GdN<sub>4</sub>NaSi<sub>2</sub> (space group I-4, no. 82) was studied in DFT (r2SCAN) (remark: the magnetic order is undecided), where its largest local moment equals 6.90 Bohr magnetons, its volume magnetization μ<sub>0M</sub> equals 0.87 T and its E(lowest non-FM order) − E(FM) equals 0.0 meV per magnetic atom. Within r2SCAN+rVV10, against HSE06's band edges, interstitial H in Th2O2TeS (space group P4/nmm) is found to have a depth of the donor charge transition level from the CBM of 0.08 eV, a defect acceptor level above the valence band edge of 0.83 eV, a deepest defect energy level (above the VBM or below the CBM, whichever is closer) of 0.08 eV and a formation energy of H_i⁺ at the VBM of 0.97 eV. Within r2SCAN+rVV10, Cs2Na (space group P-3m1) is found to have a largest local moment of 0.12 Bohr magnetons, a volume magnetization μ<sub>0M</sub> of 0.01 T and a spin polarization ratio at the Fermi energy (absolute value) of 36 %. Within r2SCAN+D4, TiVO<sub>4</sub>F·H<sub>2</sub>O (space group P1, no. 1) is found to have a magnetic moment of 0.00 μB/atom. silver(II) sulfate (space group C2/c, no. 15) was studied in DFT (r2SCAN), where its formation energy per atom equals -1.01 eV/atom. The (311) surface of Th3NiPt2 (space group Cmcm) (no spin) was studied in DFT (r2SCAN), where its γ<sub>surf</sub> equals 1.14 J/m². Within hybrid DFT (HSE06), MgCoCrO4 (magnesium cobalt chromium oxide) (space group P4122) is found to have a computed band gap of 1.81 eV. Ca<sub>2</sub>Cl<sub>31</sub>Dy<sub>15</sub>I<sub>16</sub> (space group P1, no. 1) was studied in optB86b-vdW (remark: 4f levels left out), where its computed band gap equals 0.48 eV. Within PBE0, Ca16Si7PoO32 (space group Pm) is found to have a volume of 14.0 Å³ per atom. the (001) Al<sub>7</sub>As<sub>14</sub>Ga<sub>8</sub>Ge<sub>2</sub>Si surface (space group Cm, no. 8) was studied in RPBE, where its RPBE ΔE<sub>ads</sub>(*N) equals 0.38 eV. BF<sub>5</sub>Ni (space group Pnma, no. 62) was studied in r2SCAN+U+rVV10, where its largest local moment equals 1.73 Bohr magnetons, its volume magnetization μ<sub>0M</sub> equals 0.00 T and its E(lowest non-FM order) − E(FM) equals -1 meV per magnetic atom. Within hybrid DFT (HSE06), Mn3Al3O8 (space group C2/m) is found to have a computed band gap of 2.84 eV. AuCsSe<sub>2</sub>Te (space group C2/m, no. 12) was studied in r2SCAN+rVV10, where its computed smallest valence-to-conduction band separation at the same k-point equals 0.95 eV. Pd<sub>6</sub>SrY (space group P4/mmm, no. 123) was studied in DFT (r2SCAN), where its modulus of rigidity (G) equals 41 GPa and its modulus of elasticity in tension equals 109 GPa. SbScSe<sub>3</sub> (space group Fdd2, no. 43) was studied in r2SCAN+rVV10, where its bulk modulus K equals 28 GPa. Within DFT (r2SCAN), Ge<sub>2</sub>Ni<sub>3</sub>Si (space group P2<sub>1</sub>/c, no. 14) is found to have a density of 7.54 g/cm³, a signed distance to the hull of all other phases (positive above) of 30 meV atom⁻¹, a crystal binding energy relative to isolated atoms of 4.72 eV/atom and a DOS(E<sub>F</sub>) of 0.28 per eV per atom. Al<sub>7</sub>BO<sub>28</sub>TiV<sub>7</sub> (space group P1, no. 1) was studied in hybrid DFT (HSE06), where its computed band gap equals 2.41 eV. Within hybrid DFT (HSE06), KRhGeSeS3 (space group R-3) is found to have a computed smallest valence-to-conduction band separation at the same k-point of 2.23 eV and a computed band gap with SOC of 2.12 eV. Sm5Pt2Bi (space group I4/mcm) was studied in DFT (r2SCAN), where its volume equals 27.6 Å³ per atom. Within DFT (r2SCAN), the (211) Al<sub>3</sub>Fe<sub>3</sub>Ir<sub>8</sub>Li<sub>2</sub> surface (space group Pm-3m, no. 221) is found to have a γ<sub>surf</sub> of 2.70 J/m². the (011) OsP<sub>4</sub>Ru<sub>3</sub> surface (space group Pm, no. 6) was studied in DFT (r2SCAN) (remark: on the first side of (011), nearest to Os), where its r²SCAN barrier height E<sub>b</sub> for dissociative chemisorption of gaseous H<sub>2</sub> equals 0.08 eV. O<sub>16</sub>Ru<sub>4</sub>Sr<sub>3</sub> (space group P-4, no. 81) was studied in DFT (r2SCAN), where its modulus of rigidity (G) equals 19 GPa and its modulus of elasticity in tension equals 48 GPa. Within DFT (r2SCAN), the (110) Ac<sub>2</sub>AgLiO<sub>4</sub> surface (space group P4/mmm, no. 123) (remark: may be polar) is found to have a γ<sub>surf</sub> of 1.47 J/m². HfO<sub>8</sub>Zr<sub>3</sub> (space group P-1, no. 2) was studied in hybrid DFT (HSE06), where its computed smallest valence-to-conduction band separation at the same k-point equals 5.34 eV.